1. Au8Ag3 (C2/m), -1.5% biaxial strain in the (001) plane: vdW-DF-cx D(E) averaged from about 0.4 eV below to about 0.4 eV above E$_F$ 0.262 states/eV per atom, strain-induced change in total energy 3.785 meV per atom, average of the two in-plane principal stresses (tension taken as positive) -2.441 GPa
2. trigonal NaRuS$_2$ (P$\bar{3}$m1, no. 164): LDA lowest zone-centre optic mode frequency (negative when imaginary) 118.8 cm⁻¹